Simulation summary

| Compound | Symmetry | Case | Functional | Remark | Result |
|---|---|---|---|---|---|
| YClBr2 | No. 12 | sheet, thickness 1 layer | DFT-LDA | - | computed electronic band gap 4.0 eV |
| Al6P2AsSb3 | P3m1 | neutral P vacancy (site 2 of 2), 48-atom cell, from the pure elements | DFT (PBEsol) | doubtful | formation energy 3.2 eV |
| Ca3Pt6PdB2 | No. 12 | point defect Au_{Pt}, 1 of 18 replaced | r2SCAN+rVV10+SOC | - | mean density of states in a window of roughly ±0.4 eV centred on EF 0.247 states/eV per atom |
| Rb2HOBr | No. 11 | (100) surface, 13.1 Å thick film | r2SCAN meta-GGA | - | electron affinity 0.7 eV |
| D022 WNi3 | - | (100) surface, 5.3 Å thick film | mBEEF | doubtful: it includes the strain energy of another functional's geometry | surface formation energy 2.9 J m-2 |
| Pb3CdSnTe5 | No. 8 | (010) surface, 9.0 Å thick film | HISS | - | electron affinity 3.8 eV |
| TaCo | No. 194 | (10-10) surface, 4.3 Å thick film | PBEsol+DMFT | - | largest paramagnetic-state d-shell local moment at long times 0.558 μ_B; largest instantaneous d-shell moment m_inst 1.544 μ_B; quasiparticle mass enhancement factor m*/mb 1.477 |
| Pt2Au | I4/mmm | (110) surface, 4.0 Å film | HSE06 hybrid DFT | doubtful: it includes the strain energy of another functional's geometry | surface formation energy 1.7 J m-2 |
| MgAu6Zn5 | No. 71 | (001) surface, 19.7 Å thick film | r2SCAN+SOC | - | mean density of states in a window of roughly ±0.2 eV centred on EF 0.260 states/eV per atom |
| SnGe2Se2Te | No. 36 | (100) surface, 8.7 Å thick film | HSE06 hybrid DFT | - | electron affinity 3.7 eV |
| Ir3Co | - | (100) film, ≈8 Å thick, Co → Rh substitution at the outermost Co sites | DFT (PBEsol) | - | WF 5.5 eV |
| SnSi3C2Ge2 | No. 156 | point defect v_{C}^0 (site 1 of 4), cell size N_atoms = 48 | GFN1-xTB (tight binding) | - | mean density of states in a window of roughly ±0.4 eV centred on EF 0.145 states/eV per atom |